First-principles data

anisotropic Eliashberg theory in PBEsol run on Li4MoB4 (P-3m1) finished: anisotropic Eliashberg T_c = 3.3 K